Computed values

[spin-polarized r2SCAN+rVV10 on geometries relaxed without spin] wurtzite Al₀.₆₇Sc₀.₃₃N(0001) film sandwiched between two Pt(111) electrodes under short-circuit boundary conditions, 8 cation planes thick, ordered alloy with zigzag chains of the rarer cation, fcc Pt strained to fit the film, single domain, with 1 N added for each outermost cation at its top interface, polarized away from the top interface (remark: the same calculation in HSE06 missed its lab check; an interface reacted): electron barrier (interface that the polarization points away from) = 2.23 eV, electron barrier (interface that the polarization points toward) = 2.13 eV, hole barrier (interface that the polarization points away from) = 1.04 eV, hole barrier (interface that the polarization points toward) = 1.14 eV